Simulation summary

NbCu₂ (Immm) / PBEsol (remark: without LO-TO splitting) / highest phonon wavenumber at q = 0 (without LO–TO splitting) 232 cm^-1
Pb₃SnTe₄ (C2/m), biaxial ε_∥ = +0.5%, (001) plane / r2SCAN / E(ε) − E(0) 0.441 meV per atom / mean in-plane stress (negative in compression) 0.422 GPa
GaBr₂I (C2/m), in the unit cell of ScBr₂I / LDA (remark: doubtful) / hole eff. mass (directional harmonic avg.) 1.296 m0
Hf₃Zr₃PtSb₂ (P-62m), +2% (0001) biaxial strain, out-of-plane dimension fixed / r2SCAN / nearest-neighbor distance averaged over all atoms 2.890 Å / min. Hf–1NN distance 2.701 Å / first-shell Hf bond distance (max.) 2.701 Å
B₃N₂Sb (Fmm2) / SOGGA / density of states within about 0.2 eV of the Fermi energy 0.164 states/eV per atom
Li₂GeTe₃ (P1) / HSE06 / m_e* 0.51 m0
Ba₃Sc₂HfO₉ (P-3m1), biaxial ε_∥ = +1%, (0001) plane / WC / density of states within about 0.4 eV of the Fermi energy 0.806 states/eV per atom
ordered Bi₂S₀.₅Se₀.₅Te₂ (R3m), uniaxial strain ε = +1% along [11-20] / rev-vdW-DF2 / mean atomic volume 32.2 Å³ per atom
Au3Ag6In2 (C2/m) / r2SCAN+rVV10 / formation energy per atom -0.11 eV/atom
ZrCrIr₆ (P4/mmm) / PBEsol / bulk modulus K 319 GPa
C₄H₆N₄O₃S₂ (P-1) / r2SCAN+D3(BJ) / calculated E_g 3.56 eV
antifluorite Mg₂Ge (Fm-3m), biaxial ε_∥ = -1%, (111) plane / SCAN / calculated E_g 0.31 eV; vs lab value: unstrained Mg2Ge (antifluorite, Fm-3m): band gap = 0.54 eV (298 K)
CoPt₂Ni₈ (C2/m), biaxial ε_∥ = +1%, (010) plane / HSE06 / density of states within about 0.4 eV of the Fermi energy 0.341 states/eV per atom / electron spin polarization in an energy window around E_F -36.31 % / maximum atom-resolved spin moment 2.168 μ_B
Sc3SnP2 (P63/mmc) / HSE06 (remark: without LO-TO splitting) / highest phonon wavenumber at q = 0 (without LO–TO splitting) 367 cm^-1
Ba₅YO₆ (C2/m) / r2SCAN / density of states within about 0.4 eV of the Fermi energy 0.175 states/eV per atom
MgMnF₆ (Fm-3m), magnetic moments in a 90° spiral / PBEsol+U / maximum atom-resolved spin moment 2.867 μ_B / energy relative to the ferromagnetically initialized state 1.965 meV per Mn atom
AgSbGa2S5, sheet, +2% biaxial strain in its plane / MS2 (remark: doubtful: the k-mesh, or the interpolation on it, may be too coarse) / work function φ 4.02 eV
MnRuI₆ (C2/m) / r2SCAN+rVV10 / formation energy per atom -0.59 eV/atom
CsRb2Au3Sb2 (R-3m) / r2SCAN+D3(BJ) / hole eff. mass (directional harmonic avg.) 0.454 m0 / median ħω of optical transitions 3.211 eV
Rb2Hg3Ti2S8 (P-1) / r2SCAN / formation energy per atom -1.02 eV/atom
Ta₂Ti₂Cu₃ (P3m1) / PET-MAD-S 1.6 (machine-learned potential) / mean atomic volume 14.7 Å³ per atom
Cd5S2SeTe2 (I4mm) / PET-MAD-S 1.6 (machine-learned potential) / formation energy per atom -0.55 eV/atom
ordered ScIn₀.₅Ga₀.₅O₃ (R-3), R-3 configuration, 67% heteroatomic pairs / B3LYP / calculated E_g 5.38 eV
Al4PNSb2 (I-42m) / HSE06 (remark: doubtful: it includes the strain energy of another functional's geometry) / formation energy per atom -0.43 eV/atom